formula	symmetry	system	experiment	functional	remark	result
MoReS4	P-3m1	at p = 4 GPa	-	PBE+D3(BJ)	-	electronic density of states near the Fermi level (within about 0.4 eV) 0.427 states/eV per atom
Nb2MoReSeS7	-	2D slab, biaxially strained in plane by -1.5%	-	GFN1-xTB (tight binding)	-	electronic density of states near the Fermi level (within about 0.2 eV) 0.455 states/eV per atom; elastic strain energy 3.624 meV atom⁻¹; mean in-plane stress (σxx + σyy)/2 (negative in compression) -1.365 N/m
spinel ZnIn2O4	Fd-3m	-	-	LDA	-	effective mass of electrons 0.16 m_e
NbSi2C3	I-4m2	-	-	r²SCAN	-	ΔHf 0.0 eV/atom
wurtzite AlN	P63mc	+0.75% biaxial strain in the (0001) plane	unstrained AlN (point group 6mm, P63mc): density 3.26 g/cm³; unstrained AlN (wurtzite, P63mc): a = 3.11, c = 4.98 Å (298 K, ultrafine powder, X-ray diffraction)	r²SCAN	-	lattice constant a 3.130 Å; length of lattice vector c 4.958 Å; density ρ 3.236 g cm⁻³; avg. NN distance rNN 1.897 Å; shortest N–neighbor distance in the first coordination shell 1.897 Å; maximum first-shell N–neighbour separation r_max 1.902 Å
Ba2ZrSnO6	P4/mmm	-	-	rigid-ion Morse (force field)	-	shear modulus (VRH average) 99.08 GPa; aggregate Young's modulus Y (VRH) 248.2 GPa; elastic constant C11 324.8 GPa; elastic constant C12 88.76 GPa; elastic constant C13 90.32 GPa; elastic constant C33 314.8 GPa
YPdIn	F-43m	-	-	PBE	-	electronic density of states near the Fermi level (within about 0.2 eV) 1.441 states/eV per atom; ⟨vF⟩ 2.650 10⁵ m/s
La2Ti2O7	Cmc21	+1.2% shear strain between [010] and [100]	-	r2SCAN+SOC	-	effective mass of electrons 1.55 m_e
MoNb7N8	Pmmm	-	-	BLYP	doubtful: it includes the strain energy of another functional's geometry	ΔHf -0.7 eV/atom
VO2F	P4/mmm	-	-	LDA (VWN)	-	electronic density of states near the Fermi level (within about 0.2 eV) 0.296 states/eV per atom; ⟨vF⟩ 3.087 10⁵ m/s
SnCdO2	P4mm	-	-	LDA+U	-	effective mass of electrons 0.36 m_e
Sc2AlIn3N6	P1	biaxially strained by -0.75% in the (010) plane	-	LDA	-	theoretical electronic band gap 1.7 eV